DFT results

Crystal & Theory & Remark & E$_{ad}$ (negative = bound) [eV] & E$_{form}$ (ref. HI(g), SiH$_4$(g), H$_2$(g)) [eV] \\
\hline
SiH$_2$I$_2$ adsorbed at the (011) face of PtSi with Si termination (axis convention b < a < c) & optB88-vdW//rev-vdW-DF2 & the same calculation in rev-vdW-DF2 missed its lab check & -0.67 & -2.03 \\